Calculated properties

When Br incorporated on the O sublattice (Br_O) in α-Al2O3 (net magnetization 0 μB (q = +5), 1 μB (q = +4)) is calculated with DD-r²SCAN (remark: it has rearranged away from the named sites; one charge is never the lowest (negative U); an unsure charge correction), the charge-state transition level (5+/4+) referenced to the VBM is 2.06 eV and the charge-state transition level (5+/4+) under the CBM is 8.08 eV.

We ran r²SCAN with a full core hole on an O atom (of a hydroxyl; neighbours Zn at 1.99 Å (which has 4 O), In at 2.13 Å (5 O), Zn at 2.41 Å (5 O); H at 1.000 Å; 1.0 Å from the defect) at interstitial H (charge +1; as a hydroxyl; nearest metals Zn at 2.4 Å, Zn at 2.4 Å, In at 2.6 Å, Zn at 2.8 Å and Zn at 2.9 Å) in amorphous In-Ga-Zn oxide (In:Ga:Zn = 3:1:1) (1 eV broadening, energy scale calibrated to ZnO's measured peak) (remark: not checked against measurements; a learned potential made the glass) and found that its maximum cross-section σ_max of the 1st of 3 O K-edge absorption peaks is 0.76 Mb, its O K-edge XAS peak cross-section (peak 2 of 3) is 1.35 Mb and its absolute height of the 3rd of 3 oxygen K-edge absorption peaks is 0.40 Mb.

We ran ωB97M-V//ωB97X-D3(BJ) on the gas-phase insertion MoH2Cp2 + SiH2 → MoH(SiH3)Cp2 and found that its Eckart κ(T) for the highest transition state at T = 100 °C is 1, its Eckart κ(T) for the highest transition state at T = 200 °C is 1, its Eckart κ(T) for the highest transition state at T = 300 °C is 1 and its Eckart κ(T) for the highest transition state at T = 400 °C is 1.

We ran PBE0-D3(BJ)/SMD//B3LYP-D4 with 12 explicit outer waters on the binding of F⁻ to [VO(H2O)5]²⁺ in aqueous solution to form [VOF(H2O)4]⁺ and H2O (remark: the same calculation in ωB97M-V/SMD missed its lab check; the method's mean absolute error on like measurements is 2.2 log units; a structure keeps a stray imaginary mode) and found that its log10 of the stability constant at 25 °C is 5.2.

When an O atom (bonded to 2 In and 2 Zn; 3.95 Å from the defect) at interstitial H (charge -1; as a hydroxyl; nearest metals Zn at 2.1 Å, Ga at 2.4 Å, In at 2.5 Å, Zn at 2.6 Å and Zn at 2.7 Å) in amorphous-phase InGaZnO4 is calculated with HSE06 on r²SCAN geometries (remark: such values missed their lab check; a learned potential made the glass; metals trap two of the electrons, and in HSE06 such forms are almost never as stable as charge +1; includes a lasting rearrangement of the glass), the C_Q (e²qQ/h) of ¹⁷O is 2.80 MHz.

We ran RPBE-D3//r²SCAN+rVV10 on SiCl4 adsorbed on Si(100)-(2×1), with one Cl on each dimer atom (coverage 0.85 per nm², intact) (remark: not checked against measurements) and found that its adsorption energy, negative when adsorption is favourable is -0.25 eV.

When an O atom (bonded to O, and to 2 Ru of the surface) of intact adsorbed O2 on Ru(0001), with a full layer of H in fcc hollows (coverage 0.99 per nm²) is calculated with r²SCAN ΔSCF on r²SCAN+rVV10 geometries (remark: at best metastable, as a reacted form is lower; a bond of the surface opens), the O 1s BE (vs. EF, one-point calibration to experiment) is 531.26 eV.

We ran PBE0-D3(BJ) on the gas-phase reaction SnCpCl3 → SnCpCl2 + Cl and found that its bond dissociation enthalpy, ΔH_298 is 344.1 kJ mol⁻¹ and its reaction entropy at 298 K and 1 bar is 150 J/(mol K).